Computed values

[r2SCAN meta-GGA] HoRh4Si2 (Pnma) (remark: 4f moments left out): total magnetic moment per atom = 0.00 μ_B/atom
[r2SCAN+rVV10] witherite (barium carbonate) (Pnma): total magnetic moment per atom = 0.00 μ_B/atom